compound, symmetry, theory, ρ [g/cc], electronic density of states at the Fermi level N(E_F) [per eV per atom]
Fe2RuO5, "P-3c1, trigonal", r2SCAN+U, 5.94, 0.143